First-principles data

* SnGeSeTe (Pmm2), -0.75% biaxial strain in the (001) plane: GGA-PBEsol frequency of the lowest Γ-point optical mode (negative values denote imaginary frequencies) 38.95 cm^-1
* tetragonal Ba1 Nb1 O6 Sr1 Zr1 (P4mm, tetragonal): SevenNet-0 (machine-learned potential) frequency of the lowest Γ-point optical mode (negative values denote imaginary frequencies) 32.23 cm^-1
* cubic calcium fluoride (Fm-3m, cubic): rSCAN frequency of the lowest Γ-point optical mode (negative values denote imaginary frequencies) 276.2 cm^-1
* tetragonal Br1 Cs3 I2 (I4/mmm, tetragonal), -2.25% biaxial strain in the (001) plane: GGA-PBEsol frequency of the lowest Γ-point optical mode (negative values denote imaginary frequencies) 16.46 cm^-1, ε∞ (isotropic average) 2.876
* hexagonal ordered Ge0.25Si0.75 (P-6m2, hexagonal), +0.75% biaxial strain in the (11-20) plane: GFN1-xTB (tight binding) frequency of the lowest Γ-point optical mode (negative values denote imaginary frequencies) 61.91 cm^-1
* cubic Hf1 In3 N4 (Pm-3m, cubic): PET-OMAD-S (machine-learned potential) frequency of the lowest Γ-point optical mode (negative values denote imaginary frequencies) 89.88 cm^-1
* hexagonal As1 B1 In1 N1 (P-6m2, hexagonal): PBE+D4 frequency of the lowest Γ-point optical mode (negative values denote imaginary frequencies) -99.61 cm^-1
* Al3InN4 (Pm-3m), -2% uniaxial strain along [110]: PET-OMat-S (machine-learned potential) frequency of the lowest Γ-point optical mode (negative values denote imaginary frequencies) 77.53 cm^-1
* tetragonal iron(II) sulfide: DFT-LDA frequency of the lowest Γ-point optical mode (negative values denote imaginary frequencies) 266.0 cm^-1
* hexagonal Mo1 S4 Ta1 (P-6m2, hexagonal): optB88-vdW frequency of the lowest Γ-point optical mode (negative values denote imaginary frequencies) 26.82 cm^-1
* Be (P63/mmc), +1.6% biaxial strain in the (0001) plane, other dimensions held: PET-OMAD-S (machine-learned potential) frequency of the lowest Γ-point optical mode (negative values denote imaginary frequencies) 461.8 cm^-1
* LaYAl2O6 (R32), +3.6% uniaxial strain along [11-20]: r2SCAN meta-GGA (remark: doubtful: the cells may differ in a second way, such as a distortion that only some of them made, so their differences needn't come from the stated change) frequency of the lowest Γ-point optical mode (negative values denote imaginary frequencies) -77.46 cm^-1, ε∞ (isotropic average) 4.145
* hcp magnesium: GGA-PBEsol frequency of the lowest Γ-point optical mode (negative values denote imaginary frequencies) 127.6 cm^-1
* cubic Ni1 W2 (Fm-3m, cubic): PET-OMat-S (machine-learned potential) frequency of the lowest Γ-point optical mode (negative values denote imaginary frequencies) 127.5 cm^-1
* orthorhombic Pb1 S2 Sn1 (Pmm2, orthorhombic): MACE-MPA-0 (machine-learned potential) frequency of the lowest Γ-point optical mode (negative values denote imaginary frequencies) -89.95 cm^-1
* rhombohedral C4 Fe3 Ru1 (R3, rhombohedral): PET-OMat-S (machine-learned potential) frequency of the lowest Γ-point optical mode (negative values denote imaginary frequencies) 185.5 cm^-1